Simulation summary

| Compound | Case | Theory | Remark | Result |
|---|---|---|---|---|
| hydrogenated amorphous silicon nitride (SiN:H) with 20% H (modelled as Si44N62H26) | reaction Si-H + H2 → Si-H + H2 of one molecule with one Si-H bond, at one 1.49 Å bond picked for a low transition state, with the attacked Si bonded to 1 H and 3 N, and the leaving H to 1 Si | transition-state theory on r2SCAN+rVV10 | not checked against measurements; the glass is a bond-switching model; other bonds change too; no tunnelling or back reaction | base-10 logarithm of the ZPE-inclusive rate prefactor in s⁻¹ at 25 °C 12.3; log10 of the rate constant in s⁻¹ from the pre-reaction complex at 400 °C -3.8; log10 of the rate in s⁻¹, normalized per bond, at the equilibrium gas loading for 1 bar and 400 °C -9.3; base-10 logarithm of the ZPE-inclusive rate prefactor in s⁻¹ at 400 °C 12.0; log10 of the rate constant in s⁻¹ from the pre-reaction complex at 900 °C 2.7; log10 of the rate in s⁻¹, normalized per bond, at the equilibrium gas loading for 1 bar and 900 °C -2.5 |
| carbon-doped oxide (SiCOH) with one CH3 per Si (amorphous Si₂₂C₂₂O₃₃H₆₆ model) | reaction Si-CH3 + HCl → Si-Cl + CH4 of one molecule with one Si-CH3 bond, scission of a representative 1.84 Å bond, with 3 O and 1 C around the attacked silicon and 3 H and 1 Si around the leaving carbon, whose other bonds lie 109°, 112° and 112° from it | transition-state theory on r2SCAN+rVV10 | not checked against measurements; the glass is a bond-switching model; no tunnelling or back reaction | base-10 logarithm of the ZPE-inclusive rate prefactor in s⁻¹ at 25 °C 12.1; log10 of the rate constant in s⁻¹ from the pre-reaction complex at 400 °C -3.4; log10 of the rate in s⁻¹, normalized per bond, at the equilibrium gas loading for 1 bar and 400 °C -6.8; base-10 logarithm of the ZPE-inclusive rate prefactor in s⁻¹ at 400 °C 12.2; log10 of the rate constant in s⁻¹ from the pre-reaction complex at 900 °C 3.3; log10 of the rate in s⁻¹, normalized per bond, at the equilibrium gas loading for 1 bar and 900 °C -1.4 |
| borophosphosilicate glass with three B and two P to 14 Si (modelled as Si28B6P4O75) | reaction P=O + NH3 → P(NH2)-OH of one molecule with one P=O bond, at one 1.45 Å bond picked for a low transition state, with the attacked P bonded to O at 1.45, O at 1.56, O at 1.57 and O at 1.58 Å, and the double bond's O to P at 1.45 Å, the 2nd of 2 such | transition-state theory on r2SCAN+rVV10 | not checked against measurements; the glass is a bond-switching model; no tunnelling or back reaction | base-10 logarithm of the ZPE-inclusive rate prefactor in s⁻¹ at 900 °C 11.6 |
| non-crystalline Al₂O₃ | reaction Al-O + NH3 → Al-NH2 + H-O of one molecule with one Al-O bond, single typical site: bond length 1.77 Å, Al under attack with 4 O neighbors, departing O with 3 Al neighbors and angles to the bond of 115° and 118° | transition-state theory on r2SCAN+rVV10 | not checked against measurements; a learned potential made the glass; other bonds change too; includes the molecule's move from another atom, where it may react more easily; rough, as the saddle's unstable mode wasn't resolved; the attacked bond doesn't fully break; a higher saddle may lie on the way; no tunnelling or back reaction | base-10 logarithm of the ZPE-inclusive rate prefactor in s⁻¹ at 25 °C 13.3; base-10 logarithm of the ZPE-inclusive rate prefactor in s⁻¹ at 400 °C 13.1; base-10 logarithm of the ZPE-inclusive rate prefactor in s⁻¹ at 900 °C 13.0 |
| Si₃₆N₂₂C₂₈H₅₄ model of a-SiCN:H at 39 at% H | reaction Si-CH3 + CH3OH → Si-OCH3 + CH4 of one molecule with one Si-CH3 bond, for one 1.87 Å Si–C bond selected for low transition-state energy, attacked Si coordinated by 2 N and 2 C, leaving C by 3 H and 1 Si, at 109°, 110° and 114° to the breaking bond | transition-state theory on r2SCAN+rVV10 | not checked against measurements; the glass is a bond-switching model; no tunnelling or back reaction | base-10 logarithm of the ZPE-inclusive rate prefactor in s⁻¹ at 25 °C 14.6; log10 of the rate constant in s⁻¹ from the pre-reaction complex at 400 °C 1.5; log10 of the rate in s⁻¹, normalized per bond, at the equilibrium gas loading for 1 bar and 400 °C -4.9; base-10 logarithm of the ZPE-inclusive rate prefactor in s⁻¹ at 400 °C 13.8; log10 of the rate constant in s⁻¹ from the pre-reaction complex at 900 °C 6.5; log10 of the rate in s⁻¹, normalized per bond, at the equilibrium gas loading for 1 bar and 900 °C -0.8 |
| hydrogenated amorphous silicon carbide (SiC:H) with 42% H (modelled as Si40C44H60) | reaction Si-Si + H2O → Si-OH + H-Si of one molecule with one Si-Si bond, at one 2.39 Å bond picked for a low transition state, with the attacked Si bonded to 2 C and 2 Si, and the leaving Si to 1 H, 2 C and 1 Si at angles of 98°, 116° and 116° to the bond | transition-state theory on r2SCAN+rVV10 | not checked against measurements; the glass is a bond-switching model; no tunnelling or back reaction | base-10 logarithm of the ZPE-inclusive rate prefactor in s⁻¹ at 25 °C 12.5; log10 of the rate constant in s⁻¹ from the pre-reaction complex at 400 °C 0.2; log10 of the rate in s⁻¹, normalized per bond, at the equilibrium gas loading for 1 bar and 400 °C -4.9; base-10 logarithm of the ZPE-inclusive rate prefactor in s⁻¹ at 400 °C 11.5; log10 of the rate constant in s⁻¹ from the pre-reaction complex at 900 °C 4.6; log10 of the rate in s⁻¹, normalized per bond, at the equilibrium gas loading for 1 bar and 900 °C -0.7 |
| non-crystalline CaMgSi₂O₆ | reaction Mg-O + H2O → Mg-OH + H-O of one molecule with one Mg-O bond, at one 2.01 Å bond picked as typical, with the attacked Mg bonded to 6 O, and the leaving O to 1 Si, 2 Mg and 1 Ca at angles of 100°, 110° and 126° to the bond | transition-state theory on r2SCAN+rVV10 | not checked against measurements; a learned potential made the glass; other bonds change too; includes the molecule's move from another atom, where it may react more easily; the attacked bond doesn't fully break; no tunnelling or back reaction | base-10 logarithm of the ZPE-inclusive rate prefactor in s⁻¹ at 25 °C 13.1; base-10 logarithm of the ZPE-inclusive rate prefactor in s⁻¹ at 400 °C 13.2; base-10 logarithm of the ZPE-inclusive rate prefactor in s⁻¹ at 900 °C 13.3 |
| non-crystalline Hf₂Si₂O₅N₂ | reaction Si-O + HF → Si-F + H-O of one molecule with one Si-O bond, at one 1.59 Å bond picked as typical, with the attacked Si bonded to 2 O and 2 N, and the leaving O to 1 Si and 1 Hf at an angle of 171° to the bond | transition-state theory on r2SCAN+rVV10 | not checked against measurements; a learned potential made the glass; other bonds change too; includes the molecule's move from another atom, where it may react more easily; rough, as the saddle's unstable mode wasn't resolved; the attacked bond doesn't fully break; no tunnelling or back reaction | base-10 logarithm of the ZPE-inclusive rate prefactor in s⁻¹ at 25 °C 12.4; base-10 logarithm of the ZPE-inclusive rate prefactor in s⁻¹ at 400 °C 12.2; base-10 logarithm of the ZPE-inclusive rate prefactor in s⁻¹ at 900 °C 12.2 |
| non-crystalline SiOₓ of composition x = 1.5 (Si₄₄O₆₆ cell) | reaction Si-Si + HF → Si-F + H-Si of one molecule with one Si-Si bond, at one 2.42 Å bond selected for low transition-state energy, attacked Si coordinated by 2 O and 2 Si, leaving Si by 2 O and 2 Si, its other bonds at 101°, 105° and 125° to the breaking bond | transition-state theory on r2SCAN+rVV10 | not checked against measurements; the glass is a bond-switching model; other bonds change too; no tunnelling or back reaction | base-10 logarithm of the ZPE-inclusive rate prefactor in s⁻¹ at 25 °C 14.2; log10 of the rate constant in s⁻¹ from the pre-reaction complex at 400 °C 5.6; log10 of the rate in s⁻¹, normalized per bond, at the equilibrium gas loading for 1 bar and 400 °C 2.0; base-10 logarithm of the ZPE-inclusive rate prefactor in s⁻¹ at 400 °C 13.0; log10 of the rate constant in s⁻¹ from the pre-reaction complex at 900 °C 8.4; log10 of the rate in s⁻¹, normalized per bond, at the equilibrium gas loading for 1 bar and 900 °C 3.8 |
| amorphous organosilica (SiCOH) with a quarter of its siloxane linkages replaced by Si-CH₂-Si (represented by Si₃₂C₁₆O₄₈H₃₂) | reaction Si-C + HF → Si-F + H-C of one molecule with one Si-C bond, scission of a representative 1.86 Å bond, with 2 O and 2 C around the attacked silicon and 2 H and 2 Si around the leaving carbon, whose other bonds lie 108°, 110° and 118° from it | transition-state theory on r2SCAN+rVV10 | not checked against measurements; the glass is a bond-switching model; no tunnelling or back reaction | base-10 logarithm of the ZPE-inclusive rate prefactor in s⁻¹ at 25 °C 13.7; log10 of the rate constant in s⁻¹ from the pre-reaction complex at 400 °C -2.5; log10 of the rate in s⁻¹, normalized per bond, at the equilibrium gas loading for 1 bar and 400 °C -5.4; base-10 logarithm of the ZPE-inclusive rate prefactor in s⁻¹ at 400 °C 12.8; log10 of the rate constant in s⁻¹ from the pre-reaction complex at 900 °C 3.7; log10 of the rate in s⁻¹, normalized per bond, at the equilibrium gas loading for 1 bar and 900 °C -0.6 |
| silicon (amorphous, hydrogenated, 10 at.% H, cell formula H₁₂Si₁₀₈) | reaction Si-Si + H2O → Si-OH + H-Si of one molecule with one Si-Si bond, at one 2.43 Å bond picked for a low transition state and for a low product, with the attacked Si bonded to 4 Si, and the leaving Si to 4 Si at angles of 62°, 91° and 119° to the bond | transition-state theory on r2SCAN+rVV10 | not checked against measurements; a learned potential made the glass; the highest of 2 saddles; no tunnelling or back reaction | base-10 logarithm of the ZPE-inclusive rate prefactor in s⁻¹ at 25 °C 12.0; log10 of the rate constant in s⁻¹ from the pre-reaction complex at 400 °C 7.8; base-10 logarithm of the ZPE-inclusive rate prefactor in s⁻¹ at 400 °C 11.9; log10 of the rate constant in s⁻¹ from the pre-reaction complex at 900 °C 9.5; base-10 logarithm of the ZPE-inclusive rate prefactor in s⁻¹ at 900 °C 11.8 |
| non-crystalline GeO₂ | reaction Ge-O + H2 → Ge-H + H-O of one molecule with one Ge-O bond, one bond selected for low TS and product energies, r = 1.77 Å, CN(attacked Ge) = 4 O, CN(leaving O) = 2 Ge, angle at the leaving atom 114° | transition-state theory on r2SCAN+rVV10 | not checked against measurements; a learned potential made the glass; reducing the cations instead may be far more favourable; no tunnelling or back reaction | base-10 logarithm of the ZPE-inclusive rate prefactor in s⁻¹ at 25 °C 12.9; log10 of the rate constant in s⁻¹ from the pre-reaction complex at 400 °C 3.8; log10 of the rate in s⁻¹, normalized per bond, at the equilibrium gas loading for 1 bar and 400 °C -3.8; base-10 logarithm of the ZPE-inclusive rate prefactor in s⁻¹ at 400 °C 12.5; log10 of the rate constant in s⁻¹ from the pre-reaction complex at 900 °C 7.3; log10 of the rate in s⁻¹, normalized per bond, at the equilibrium gas loading for 1 bar and 900 °C 0.7 |